DFT results

vapor-phase SiH2 insertion into a bond of VOCl3 producing VO(SiH2Cl)Cl2; ωB97X-D3(BJ) (remark: a species has a lower, rearranged form); product V-Cl distance for the bond that was broken: 3.64 angstrom; product Mayer bond order for the broken vanadium–chlorine bond: 0.04; length of the newly formed V–Si bond in the product: 2.43 angstrom; Mayer's bond order for the new vanadium-silicon bond in the reaction product: 0.88; length of the newly formed Si–Cl bond in the product: 2.04 angstrom; Mayer's bond order for the new silicon-chlorine bond in the reaction product: 1.16
homogeneous gas reaction in which VOCl3 and Al(CH3)3 swap ligands to yield VO(CH3)Cl2 and Al(CH3)2Cl; ωB97X-D3(BJ); V–Cl bond distance (reacting bond, first reactant): 2.12 angstrom; first-reactant Mayer bond order for the V–Cl bond that undergoes reaction: 1.12; V partial charge in the first reactant (Hirshfeld scheme): 0.45 e; length of the aluminum–carbon bond that reacts in the second reactant: 1.96 angstrom; Mayer's bond order for the reacting aluminum-carbon bond in the second-listed reactant: 1.05; charge on the aluminum centre in the second reactant by Hirshfeld partitioning: 0.59 e
the gas-phase insertion VCl4 + SiH2 → V(SiH2Cl)Cl3; ωB97X-D3(BJ); product V-Cl distance for the bond that was broken: 3.64 angstrom; product Mayer bond order for the broken vanadium–chlorine bond: 0.04; length of the newly formed V–Si bond in the product: 2.42 angstrom; Mayer's bond order for the new vanadium-silicon bond in the reaction product: 0.91; length of the newly formed Si–Cl bond in the product: 2.05 angstrom; Mayer's bond order for the new silicon-chlorine bond in the reaction product: 1.14
the transition state of the gas-phase silylation VOCl3 + Si2H6 → VO(SiH3)Cl2 + SiH3Cl, singlet path; ωB97X-D3(BJ); length of the V-Cl bond being cleaved: 2.42 angstrom; breaking-bond V-Cl MBO: 0.58; interatomic distance of the Si–Si bond undergoing cleavage: 2.60 angstrom; Si-Si Mayer bond order (breaking bond): 0.38; r(V–Si) for the bond being formed: 2.59 angstrom; V–Si Mayer bond order (forming bond): 0.68
gaseous VCl⁺, quartet, cation of: vanadium monochloride; ωB97X-D3(BJ); distance between the vanadium and chlorine atoms: 2.126 angstrom
gaseous VCl3(NHMe); PBE0-D3(BJ); V-L bond length (L bound through Cl): 2.158 angstrom; V-L bond length (L bound through N): 1.781 angstrom; intrinsic atomic orbital charge on the central V: 1.20 e; central-atom V charge from Bader charge analysis: 1.89 e
the gas-phase abstraction VCl4 + H → VCl3 + HCl; ωB97X-D3(BJ); V–Cl bond distance (reacting bond, first reactant): 2.12 angstrom; first-reactant Mayer bond order for the V–Cl bond that undergoes reaction: 1.20; V partial charge in the first reactant (Hirshfeld scheme): 0.34 e
gaseous VCl4; PBE0-D3(BJ); V-L bond length (L bound through Cl): 2.124 angstrom; intrinsic atomic orbital charge on the central V: 1.17 e; central-atom V charge from Bader charge analysis: 1.88 e
gaseous VCl; PBE0-D3(BJ); V-L bond length (L bound through Cl): 2.205 angstrom; intrinsic atomic orbital charge on the central V: 0.55 e; central-atom V charge from Bader charge analysis: 0.69 e